1. (V_N + 2H) defect near the interface of Si3N4 with the Si(001) substrate, depth in a-Si3N4 = 3.7 Å, relative to interface 1: DFT (r2SCAN) (remark: one site in one model; the passivant doesn't stay bonded at the defect; not checked against measurements) binding energy (positive if bound) relative to 2 separate atoms of interstitial H 4.3 Å into the amorphous Si3N4 (Fermi level at the VBM of Si) 0.17 eV, binding energy (positive if bound) relative to 2 separate atoms of interstitial H 4.3 Å into the amorphous Si3N4 (Fermi level at mid-gap of Si) 0.71 eV
2. Zn at the coincidence-site interface formed by joining Mo(110) to Ru(0001), one solute atom per 1.05 nm², with Ru strained 3% and 0.9% to fit a 15:16 surface-cell match at 24.7° rotation: DFT-PBEsol (remark: not checked against measurements; an idealized interface, with no sites tried inside the Ru) E_seg,min (from a bulk Mo substitutional site, negative if bound) -0.46 eV
3. H-saturated Si(100)-2×1 (two H per dimer, one on each Si), band of the bend of CH bonded to two C (mixed with the skeletal bend at C bonded to two C and Si; the 8th highest in wavenumber of 9 such; one mode per cell) at the reacting site after the step Si-H* + SiPh(OMe)3 → Si-SiPh(OMe)2* + MeOH, cell area 1.2 nm²: r2SCAN+rVV10 (remark: the product may have lower forms) ω_harm 757 cm-1
4. NHN* → N2* + H* on Pt(111): r2SCAN+rVV10//rev-vdW-DF2 (remark: the same calculation in rev-vdW-DF2 missed its lab check; the saddle is mainly another motion than the bond's breaking) E_a from the adsorbed reactant 0.88 eV
5. bulk CdTe (F-43m) in which 1.56% of the tellurium sites are occupied by phosphorus (impurity density 2.3×10²⁰ cm⁻³), ordered doping with neutral centers, lattice parameters constrained to undoped r2SCAN+rVV10 values, excluding spin-orbit coupling: DFT (r2SCAN) (remark: not checked against measurements) number of free holes per dopant atom 1
6. reaction Ir(EtCp)(chd)* + O* → Ir(EtCp)* + cyclo[CH(O)CHCH2CH2CHCH]* on Ir(100), chd: 1,3-cyclohexadiene: harmonic transition-state theory on r2SCAN+rVV10//rev-vdW-DF2 (remark: the same calculation in rev-vdW-DF2 missed its lab check on barriers; the path may rise further; only an estimate, as no saddle converged) log10 of the site-normalized backward rate constant in s⁻¹ at unit coverages, 300 °C -34.0
7. amorphous oxide with a metal composition of In:Ga:Zn = 1:3:6, O atom (bonded to 1 In, 1 Ga and 1 Zn; 3.34 Å from the defect) at an O vacancy with one H 4.0 Å away (charge -1; as H on metal; the missing O was bonded to 2 Ga and 2 Zn; the metals nearest to the vacant site are Ga at 1.3 Å, Zn at 1.8 Å, Zn at 2.0 Å, Zn at 3.1 Å and Ga at 3.6 Å): DFT (r2SCAN) (remark: such values missed their lab check; a learned potential made the glass; metals trap two of the electrons, and in HSE06 such forms are almost never as stable as charge +1; includes a lasting rearrangement of the glass) ¹⁷O quadrupole coupling constant (C_Q) 4.85 MHz, EFG tensor asymmetry 0.32
8. second transition state in the aqueous cleavage of the Ti-N bond of Ti(OH)3-NHTi(OH)3 (a cluster model of the oxidised surface of a nitride of Ti) by oxalic acid, 3 further explicit waters, etchant at 1 mol/L, a path on which the metal first binds the new group; at this point: Ti-O forms: ωB97M-V/SMD//B3LYP-D4 Wiberg index of the scissile Ti–N bond to the leaving group 0.59
9. hydroxylated wurtzite ZnO(0001), with 5.6 bridging OH per nm², Si atom (bonded to 2 N and 2 C, and to O of the surface) of intact adsorbed SiMe2(NMe2)2, coverage 0.92 per nm²: HSE06 ΔSCF on r2SCAN+rVV10 geometries (remark: its lab check passed, but had no case like this; the slab has an unscreened polarization field; the slab's own field lowers the top's lines by roughly 0.2 eV against the substrate's; a bond of the surface opens) Si 2p3/2 BE (vs. E_vac of the adsorbate-free surface, one-point calibration to experiment) 104.60 eV
10. beta-Ga2O3, O self-interstitial paired with Si replacing Ga, charge -1, at a 4-fold site of Ga, C1 symmetry, local vibrational mode: the 3rd highest of 3: PBEsol at r2SCAN's lattice (remark: its lab check passed, but had no case like this; the structure may be metastable in r2SCAN; may lie within the host's longitudinal optical band) harmonic vibrational wavenumber 810 cm-1
11. association complex formed by HfI4 and SiH(CH3)3 in the gas phase before they exchange ligands to yield HfHI3 and SiI(CH3)3, total electron spin 0: ωB97X-D3(BJ) entropy minus the summed entropies of the isolated reactants, all at 1 bar and 298 K -150.6 J/(mol K), Σq_Hirshfeld (atoms of reactant 1) -0.09 e
12. hydroxylated (001) surface of anatase TiO2 with 4.7 terminal OH groups per nm², C atom (in C6H16N, which has no bond to the surface; bonded to 2 H, N and C; one of 3 alike) of reacted NEt3 (turned into C6H16N (with H from the slab, with no bond to the surface)), adsorption density 0.78 nm⁻²: r2SCAN+rVV10 (remark: the real surface's full reconstruction is left out; other products may be lower) r(C-H) 1.09 Å, r(C-N) 1.50 Å, d_C-C 1.51 Å, height along the surface normal, measured from the adsorbate-free slab's topmost heavy atom 2.6 Å
13. single Hf-for-Ti substitution 2.8 Å deep in the Si/Ti-terminated C54-TiSi2(131) slab, cell edges a₀ < b₀ < c₀: rev-vdW-DF2 (remark: this method missed its lab check on pure metals) E_f(Hf_Ti) with respect to solid Hf and Ti 0.29 eV, impurity segregation energy, E(this site) − E(same site type 4.6 Å deep) -0.04 eV
14. amorphous In-Zn oxide (In:Zn = 5:1), O atom (bonded to 4 In; 3.90 Å from the defect) at an O vacancy (charge +2; the missing O was bonded to 3 In; nearest metals In at 2.1 Å, In at 2.1 Å, In at 2.7 Å, Zn at 3.0 Å and In at 3.8 Å): HSE06 on r2SCAN geometries (remark: such values missed their lab check; a learned potential made the glass) ¹⁷O quadrupole coupling constant (C_Q) 2.50 MHz
15. the gas-phase abstraction Ru(C2H5)Cp(CO)2 + F → Ru(CH3CH)Cp(CO)2 + HF: ωB97M-V//ωB97X-D3(BJ) (remark: this method missed its lab check on transition metals' reaction enthalpies) ΔH_r(T = 298 K) -156.6 kJ mol⁻¹, reaction Gibbs energy Δ_rG at 100 °C and 1 bar -167.3 kJ mol⁻¹, reaction Gibbs energy Δ_rG at 200 °C and 1 bar -170.1 kJ mol⁻¹, reaction Gibbs energy Δ_rG at 300 °C and 1 bar -172.9 kJ mol⁻¹, reaction Gibbs energy Δ_rG at 400 °C and 1 bar -175.8 kJ mol⁻¹
16. In2O3 in the amorphous state, In atom (bonded to 7 O; to 6 O without the defect; 2.87 Å from the defect) at interstitial H (charge -1; as a hydroxyl; nearest metals In at 2.5 Å, In at 2.7 Å, In at 2.9 Å, In at 2.9 Å and In at 3.1 Å): DFT (r2SCAN) (remark: not checked against measurements; a learned potential made the glass; the structure isn't a minimum in HSE06; it may ionize in a larger cell; metals trap two of the electrons, and in HSE06 such forms are almost never as stable as charge +1; without the cell's charged background, about 0.2 eV higher per unit of positive charge; with the core hole its sign may differ) initial-state ΔBE(In 1s) vs. the In mean in the defect-free film 0.01 eV, initial-state ΔBE(In 1s) vs. the same atom without the defect -0.08 eV
17. the aqueous equilibrium [Ge(H2O)4]²⁺ + C2H3O2⁻ ⇌ [Ge(C2H4O2)(OH)(H2O)]⁺ + 2 H2O, ligand, in any protonation state: acetate: ωB97M-V/SMD//B3LYP-D4 with no outer waters (remark: this method missed its lab check; the method's mean absolute error on like measurements is 9.3 log units) base-10 logarithm of the binding constant K at 25 °C 17.1, standard Gibbs free energy of reaction at 25 °C -97.5 kJ mol⁻¹
18. the reactant complex of the gas-phase protolysis Ti(CH3)Cl3 + N2H4 → Ti(NH2NH)(CH3)Cl2 + HCl, singlet: PW6B95-D3(BJ)//ωB97X-D3(BJ) (remark: not checked against measurements) ΔH(298 K) relative to separated reactants -70.4 kJ mol⁻¹
19. tetragonal rutile SnO2, Hg replacing Sn, net magnetization 1 μB (q = -1), 0 μB (q = -2): DD-r2SCAN (remark: such values missed their lab check) PL FWHM (0 K, hole capture, initial charge -2) 0.45 eV
20. gas-phase abstraction Rh(Me-amd)(CO)2 + O → Rh(CH3NC(CH3)NCH2)(CO)2 + OH, Me-amd: N,N'-dimethylacetamidinate: transition-state theory with Eckart tunneling on PBE0-D3(BJ)//ωB97X-D3(BJ) (remark: not checked against measurements; in ωB97M-V at 300 °C it's limited by collisions, so only an upper bound; overstated, as the saddle lies below the reactants; the pair may be trapped as a complex) log₁₀[k_∞(100 °C)/(cm³ molec⁻¹ s⁻¹)] -9.2, log₁₀[k_∞(200 °C)/(cm³ molec⁻¹ s⁻¹)] -9.2, log₁₀[k_∞(300 °C)/(cm³ molec⁻¹ s⁻¹)] -9.2, log₁₀[k_∞(400 °C)/(cm³ molec⁻¹ s⁻¹)] -9.2
21. the reaction Ru(Me-amd)2(CO)2* + H* → Ru(Me-amd)(CO)2* + HMe-amd* on Al/Ru-terminated RuAl(110), HMe-amd: N,N'-dimethylacetamidine, Me-amd: N,N'-dimethylacetamidinate: harmonic transition-state theory on r2SCAN+rVV10//rev-vdW-DF2 (remark: the same calculation in rev-vdW-DF2 missed its lab check on barriers; only an estimate, as no saddle converged; the slab's lower magnetic state isn't used) log10 of the forward reaction rate per site in s⁻¹ at unit coverages and 200 °C 1.4, log10 of the forward reaction rate per site in s⁻¹ at unit coverages and 300 °C 3.8, log10 of the forward reaction rate per site in s⁻¹ at unit coverages and 400 °C 5.4, log10 of the site-normalized backward rate constant in s⁻¹ at unit coverages, 300 °C 1.7
22. monoclinic HfO2 in P21/c, La on Hf's site next to Zr on Hf's site, charge 0, spin 1/2, about C1 symmetry, nucleus: Hf with 7 O at 2.02 to 2.29 Å, 3.89 Å from the atom with the most spin: DD-PBE0 on HSE06 geometries (remark: the isotropic part lacks core polarization) ¹⁷⁷Hf isotropic hyperfine parameter a_iso 3.85 MHz, ¹⁷⁷Hf dipolar HFC A_dip (A∥ = A_iso + 2A_dip) 3.25 MHz
23. intermediate of the gas-phase abstraction NiCl2 + GeH3 → NiCl + GeH3Cl, doublet, old and new bonds both present: ωB97X-D3(BJ) entropy minus the summed entropies of the isolated reactants, all at 1 bar and 298 K -132.8 J/(mol K), length of the additional Ni-Ge bond between the two reactants 2.80 Å, MBO(Ni–Ge) for the additional bond between reactants 1 and 2 0.17, Σq_Hirshfeld (atoms of reactant 1) -0.29 e, α minus β electron population on the first reactant's atoms 1.01
24. α-cristobalite SiO2(101) surface with 4.9 single silanol groups per nm², V atom (in C6H16O4V; bonded to 4 O, and to O of the surface) of the adsorbed product of the step O-VO(OiPr)2* + H2O → O-V(OH)2(OiPr)2* (earlier: VO(OiPr)3 binds at O-H and loses OiPr as iPrOH), adsorption density 0.61 nm⁻²: PBEsol ΔSCF on r2SCAN+rVV10 geometries (remark: its lab check passed, but had no case like this; its calibration, in a metal, may not carry over; the product may have lower forms; less sure, as electrons probably drifted into a level that the hole pulls down; less sure for a transition metal in a compound) V 2p3/2 BE (vs. E_vac of the adsorbate-free surface, one-point calibration to experiment) 522.98 eV